Computed values

Cu₂CdSiS₂Te₂ in Fmm2 by PET-OMat-S (machine-learned potential) => lowest optical phonon frequency at Γ (imaginary shown as negative) 35.71 cm⁻¹, directionally averaged lattice thermal conductivity κL at 300 K 1.725 W m⁻¹ K⁻¹, orientation-averaged phonon thermal conductivity at 300 K for isotopically pure material 1.742 W m⁻¹ K⁻¹